Compound & Space group & Method & Cell volume per atom [Å3/atom] \\
\hline
ordered Cd0.2Hg0.2Zn0.6S & R3m, No. 160 & GGA-PBEsol & 21.4 \\